Simulation summary

BaMgBiH in P3m1, #156, (11-20) slab, d_slab = 4.8 Å by HSE06 hybrid DFT => conduction band minimum below the vacuum level 2.45 eV
BeCd3S4 in I-42m, #121, (100) slab, d_slab = 14.0 Å by DFT-LDA => conduction band minimum below the vacuum level 5.62 eV
Cs3Cl2Br in P-3m1, #164, (11-20) slab, d_slab = 12.4 Å by DFT (PBEsol) => conduction band minimum below the vacuum level 1.34 eV
CsSnS3 in P-1, (110) surface, 10.8 Å film by HISS => conduction band minimum below the vacuum level 2.75 eV